DFT results

D024 HfPd3 (P63/mmc) by r2SCAN → shear modulus 90 GPa, Young's modulus 235 GPa